With RPBE//r²SCAN+rVV10, we obtain for the reaction H2(g) + Br* → H* + HBr(g) (exchange with a surface group; the two bonds swap partners) at a surface Si atom on Si(001)-(2×1):Br (in-plane supercell area 2.36 nm²) (remark: not checked against measurements) a pre-reaction adsorption energy, negative when bound of 0.01 eV, a reaction energy after desorption of the gaseous product, relative to the separated reactants of 0.38 eV, a reaction energy excluding product desorption (separated reactants to adsorbed products) of 0.41 eV and an E$_{des}$ (product) of -0.03 eV.
With HSE06-D3(BJ)//r²SCAN+rVV10 with a ωB97M-V cluster correction, we obtain for the ligand transfer O* + CCl4 → O-CCl3* + Cl*, which hands Cl to a top Si atom (originally bonded to 4 O) on amorphous SiO2 with 1.4 free OH per nm² (1.45 nm² cell) (remark: not checked against measurements; one patch of a glass that a learned potential made; the site is in a strained three-membered ring; the surface is metastable, as it has a lower form) a binding energy of the reactant on the surface before reaction (negative if bound) of -0.61 eV and a product energy with respect to the separated reactants of -1.73 eV.
With HSE06-D3(BJ)//r²SCAN+rVV10, we obtain for the reaction Si-H* + GaMe3 → Si-GaMe2* + CH4 (ligand exchange on a hydrogen-ended surface) on Si0.5Ge0.5(100)-(2×1), with one H on each dimer atom (1.22 nm² cell) (remark: not checked against measurements; one random arrangement of the alloy) a pre-reaction adsorption energy, negative when bound of -0.60 eV, a reaction energy after desorption of the gaseous product, relative to the separated reactants of -1.09 eV, a reaction energy excluding product desorption (separated reactants to adsorbed products) of -1.28 eV and an E$_{des}$ (product) of 0.18 eV.
With rev-vdW-DF2//r²SCAN+rVV10, we obtain for the reaction SiCl4(g) → SiCl3* + Cl* (dissociative adsorption; SiCl3 goes to the C atom and Cl to the Si atom) at an atom of a step's edge and the lower terrace's nearest (bare Si and bare C) on 4H-SiC(000$\bar{1}$) with bilayer-height steps and H termination away from the reaction site (in-plane supercell area 2.62 nm²) (remark: not checked against measurements) a pre-reaction adsorption energy, negative when bound of -0.39 eV and an E$_{rxn}$ (product vs. separated reactants) of -1.27 eV.
Calculations on the reaction N-SiCl3* + NH3 → N-SiCl2(NH2)* + HCl (co-reactant's ligand exchange; following N-H* + SiCl4 → N-SiCl3* + HCl; the grafted Si is bonded to one NH of the surface) on β-Si$_{3}$N$_{4}$(0001) surface with 6.0 NH$_{2}$/nm² and 6.0 NH/nm² (in-plane supercell area 1.50 nm²) with ωB97M-V//r²SCAN+rVV10 (remark: not checked against measurements) yield a pre-reaction adsorption energy, negative when bound of -0.34 eV, a reaction energy after desorption of the gaseous product, relative to the separated reactants of 0.26 eV, a reaction energy excluding product desorption (separated reactants to adsorbed products) of -0.76 eV and an E$_{des}$ (product) of 1.01 eV.
With rev-vdW-DF2//r²SCAN+rVV10, we obtain for the etch step (*Ge)2GeBr2 + HF(g) → (*Ge)GeBr2F + *GeH (HF breaking the Ge-Ge back bond; once the site has reacted with 1 Br2) on (2×1)-reconstructed Ge(100) surface with each dimer atom capped by a single Br (A$_{cell}$ = 1.28 nm²) (remark: not checked against measurements; includes the strain of a crowded layer) an initial-state adsorption energy E$_{ad}$ (negative for binding) of -0.19 eV and a reaction energy from separated reactants to product at the most favorable site found of 0.49 eV.
With HSE06-D3(BJ)//r²SCAN+rVV10, we obtain for the ligand transfer F* + Sn(acac)2 → acac* + SnF(acac), which hands acac to a top Hf atom (originally bonded to 5 F and 3 O) on fluorinated ($\bar{1}$11) facet of m-HfO$_{2}$ carrying 18.3 F per square nanometre (1.31 nm² slab cell) (remark: not checked against measurements; the starting site has a lower form; the surface is metastable, as it has a lower form) a binding energy of the reactant on the surface before reaction (negative if bound) of -1.03 eV, a ΔE$_{r}$ from isolated reactants to desorbed products of -0.81 eV, an E(adsorbed products) − E(separated reactants) of -2.29 eV and a reaction energy of the product desorption step of 1.47 eV.
Calculations on the etch step *GeF2 + HCl(g) → *GeF2-Cl + H (on 1 O) (HCl splitting its H-Cl bond) on fluorinated rutile GeO2(110), with 5.6 terminal F and 5.6 bridging F per nm² (at a site with one Ge that starts bonded to O at 1.84, O at 1.84, O at 1.86, O at 1.86, F at 1.92 and F at 1.92 Å, 1.07 nm² cell) with RPBE//r²SCAN+rVV10 (remark: not checked against measurements; sensitive to the slab's thickness) yield an initial-state adsorption energy E$_{ad}$ (negative for binding) of 0.02 eV.
With r²SCAN+rVV10, we obtain for the reaction O-AlMeCl* + H2O → O-AlCl(OH)* + CH4 (co-reactant's ligand exchange; following O-H* + AlMe2Cl → O-AlMeCl* + CH4; the grafted Al is bonded to one O and one OH of the surface) on amorphous InGaZnO4 with 6.9 OH per nm² (1.16 nm² cell) (remark: not checked against measurements; one patch of a glass that a learned potential made) a pre-reaction adsorption energy, negative when bound of -0.95 eV.
Calculations on the reaction BCl3 → BCl2* + Cl* (dissociative adsorption) on bare Cu(111) (0.88 nm² cell) with RPBE//r²SCAN+rVV10 (remark: not checked against measurements) yield a pre-reaction adsorption energy, negative when bound of 0.83 eV, an E$_{rxn}$ (product vs. separated reactants) of 0.65 eV and a reaction energy at the most stable site found, from separated reactants to product of 0.57 eV.
Calculations on the reaction O-Hf(NEtMe)3* + H2O → O-Hf(NEtMe)2(OH)* + HNEtMe (co-reactant's ligand exchange; following O-H* + Hf(NEtMe)4 → O-Hf(NEtMe)3* + HNEtMe; the grafted Hf is bonded to one O and one OH of the surface) on amorphous Ta2O5 with 4.7 OH per nm² (1.27 nm² cell) with rev-vdW-DF2//r²SCAN+rVV10 (remark: not checked against measurements; one patch of a glass that a learned potential made) yield a pre-reaction adsorption energy, negative when bound of -0.82 eV, a reaction energy after desorption of the gaseous product, relative to the separated reactants of -0.14 eV, an overall reaction energy at the best site found, separated reactants to separated products of -0.56 eV, a reaction energy excluding product desorption (separated reactants to adsorbed products) of -0.98 eV and an E$_{des}$ (product) of 0.84 eV.